Formula & Symmetry & Case & Theory & Remark & Result \\
\hline
cubic Cu (copper) & Fm-3m & Se adatom on the (111) surface, close-packed A step (square microfacet), unreconstructed vicinal (557) surface, terrace width 12.4 Å, one Se per 7.6 Å of step length & RPBE on rescaled PBEsol geometries & not checked against measurements & step-edge binding energy Eb (most favourable terrace site to most favourable step site, positive for attraction to the step) 0.37 eV; change in step energy per unit length on moving Se from the terrace to the step -47 meV/Å; log₁₀(θ_step/θ_terrace) for the most favorable step and terrace sites in the dilute Boltzmann limit at 25 °C 6.2; log₁₀(θ_step/θ_terrace) for the most favorable step and terrace sites in the dilute Boltzmann limit at 200 °C 3.9; log₁₀(θ_step/θ_terrace) for the most favorable step and terrace sites in the dilute Boltzmann limit at 400 °C 2.8 \\
cubic Ni (nickel) & Fm-3m & O adatom on the (111) surface, close-packed A step (square microfacet), unreconstructed vicinal (557) surface, terrace width 12.0 Å, one O per 7.3 Å of step length & r²SCAN+rVV10 on rescaled PBEsol geometries & not checked against measurements; a single point with large forces left, so relaxing it would change the energy & step-edge binding energy Eb (most favourable terrace site to most favourable step site, positive for attraction to the step) 0.17 eV; change in step energy per unit length on moving O from the terrace to the step -23 meV/Å; log₁₀(θ_step/θ_terrace) for the most favorable step and terrace sites in the dilute Boltzmann limit at 25 °C 2.9; log₁₀(θ_step/θ_terrace) for the most favorable step and terrace sites in the dilute Boltzmann limit at 200 °C 1.8; log₁₀(θ_step/θ_terrace) for the most favorable step and terrace sites in the dilute Boltzmann limit at 400 °C 1.3 \\
hexagonal Ru (ruthenium) & P6₃/mmc & foreign In atom on the (0001) crystal face, unreconstructed, B-type step (close-packed, triangular microfacet) on the vicinal (01-19) surface, mean terrace width 10.5 Å, alternating A and B steps, one In per 8.1 Å of step edge & r²SCAN+rVV10 on rescaled PBEsol geometries & not checked against measurements & step-edge binding energy Eb (most favourable terrace site to most favourable step site, positive for attraction to the step) 0.21 eV; change in step energy per unit length on moving In from the terrace to the step -26 meV/Å; log₁₀(θ_step/θ_terrace) for the most favorable step and terrace sites in the dilute Boltzmann limit at 25 °C 3.6; log₁₀(θ_step/θ_terrace) for the most favorable step and terrace sites in the dilute Boltzmann limit at 200 °C 2.2; log₁₀(θ_step/θ_terrace) for the most favorable step and terrace sites in the dilute Boltzmann limit at 400 °C 1.6 \\